{"compound": "monoclinic RuSbAs", "space_group": "P2_1/c", "system": "(010) surface, 16.1 Å film", "method": "HSE06", "remark": "doubtful: it includes the strain energy of another functional's geometry", "surface energy [J/m2]": 1.34}
{"compound": "orthorhombic CaRhBi", "space_group": "Pnma", "system": "(110) surface, 7.9 Å film", "method": "HSEsol", "remark": "doubtful: it includes the strain energy of another functional's geometry", "surface energy [J/m2]": 1.11}
{"compound": "La2NiAgZn", "space_group": "P21/m", "system": "(001) surface, 20.7 Å film", "method": "PET-OMat-S (machine-learned potential)", "surface energy [J/m2]": 0.60}
{"compound": "LaAuSn", "space_group": "F-43m", "system": "(110) surface, 9.7 Å film", "method": "PET-MAD-S 1.6 (machine-learned potential)", "surface energy [J/m2]": 1.05}
{"compound": "HfPd2P2", "space_group": "P-3m1", "system": "(11-20) surface, 3.9 Å film", "method": "HSE06", "remark": "doubtful: it includes the strain energy of another functional's geometry", "surface energy [J/m2]": 1.06}
{"compound": "tetragonal CaZn2Al2", "space_group": "P4/nmm", "system": "(110) surface, 6.2 Å film", "method": "r²SCAN+D3(BJ)", "surface energy [J/m2]": 1.31}
{"compound": "cubic TaMo3", "space_group": "Fm-3m", "system": "(110) surface, 13.4 Å film", "method": "r²SCAN+SOC", "remark": "doubtful: it includes the strain energy of another functional's geometry", "surface energy [J/m2]": 3.03}
{"compound": "orthorhombic Ta5Co", "space_group": "Cmmm", "system": "(010) surface, 19.9 Å film", "method": "EAM (force field)", "surface energy [J/m2]": 2.11}
{"compound": "monoclinic Sc6Te3SeS2", "space_group": "C2/m", "system": "(010) surface, 5.8 Å film", "method": "r²SCAN", "surface energy [J/m2]": 0.95}
{"compound": "tetragonal Ru2CoAl2", "space_group": "I4/mmm", "system": "(001) surface, 7.0 Å film", "method": "r²SCAN", "surface energy [J/m2]": 1.35}
{"compound": "tetragonal Ta2WO6", "space_group": "P4_2/mnm", "system": "(001) surface, 8.5 Å film", "method": "PET-OMat-S (machine-learned potential)", "surface energy [J/m2]": 1.62}
{"compound": "monoclinic CdSbSe2I", "space_group": "C2/m", "system": "(110) surface, 7.9 Å film", "method": "r²SCAN+SOC", "remark": "doubtful: it includes the strain energy of another functional's geometry", "surface energy [J/m2]": 0.17}
{"compound": "lambda-manganese dioxide", "system": "(001) surface, 8.0 Å film", "method": "vdW-DF2", "remark": "not the ground state; doubtful: it includes the strain energy of another functional's geometry", "surface energy [J/m2]": 1.02}
{"compound": "tetragonal NbPd", "space_group": "P4/mmm", "system": "(110) surface, 11.8 Å film", "method": "LDA", "remark": "doubtful: it includes the strain energy of another functional's geometry", "surface energy [J/m2]": 2.82}
{"compound": "trigonal AuPd2InSn2", "space_group": "P-3m1", "system": "(10-10) surface, 15.9 Å film", "method": "optB88-vdW", "remark": "doubtful: it includes the strain energy of another functional's geometry", "surface energy [J/m2]": 0.42}
{"compound": "orthorhombic Mn2GeO4 (manganese orthogermanate)", "space_group": "Pbam", "system": "(010) surface, 9.3 Å film", "method": "r²SCAN", "remark": "not the ground state", "surface energy [J/m2]": 1.14}
{"compound": "tetragonal Mo2RuNi", "space_group": "I4/mmm", "system": "(100) surface, 3.8 Å film", "method": "HSE06", "remark": "doubtful: it includes the strain energy of another functional's geometry", "surface energy [J/m2]": 2.89}
{"compound": "tetragonal BaIr2B2", "space_group": "I4/mmm", "system": "(101) surface, 11.1 Å film", "method": "PBEsol", "surface energy [J/m2]": 1.67}
{"compound": "monoclinic IrSbAs", "space_group": "P2_1/c", "system": "(001) surface, 14.7 Å film", "method": "SCAN", "remark": "doubtful: it includes the strain energy of another functional's geometry", "surface energy [J/m2]": 1.31}
{"compound": "tetragonal Mg2Pd3Zn", "space_group": "P4/mmm", "system": "(101) surface, 11.4 Å film", "method": "PBEsol", "surface energy [J/m2]": 1.67}
{"compound": "RuIr2Co2", "space_group": "P-3m1", "system": "(10-10) surface, 6.9 Å film", "method": "SevenNet-l3i5 (machine-learned potential)", "surface energy [J/m2]": 2.75}
{"compound": "monoclinic Ru2CuAl6", "space_group": "C2/m", "system": "(100) surface, 16.7 Å film", "method": "r²SCAN", "surface energy [J/m2]": 1.70}
{"compound": "CaLa5Au6", "space_group": "Immm", "system": "(001) surface, 15.7 Å film", "method": "PBEsol", "surface energy [J/m2]": 0.79}
{"compound": "orthorhombic RhPt2B", "space_group": "Pmmn", "system": "(100) surface, 6.9 Å film", "method": "HSE06", "remark": "doubtful: it includes the strain energy of another functional's geometry", "surface energy [J/m2]": 2.17}